First-principles data

Task: estimate the r²SCAN+rVV10 on r²SCAN geometries result for one impact of a neutral 50 eV Ar atom on adsorbate-free buckled-dimer Si(100)-p(2×2) surface (normal incidence, impact parameter 1.31 Å to Si (0.7 Å below the top) and 0.90 Å to another Si (1.4 Å below the top), slab at 0 K, at the instant of peak force on the projectile) (remark: not checked against measurements; one trajectory, not a mean).
Answer: potential energy (relative to the slab at rest and the projectile far away) 19.58 eV